{"compound": "Rh2MnSi", "space_group": "Fm-3m", "method": "PET-OMat-S (machine-learned potential)", "bulk modulus [GPa]": 203}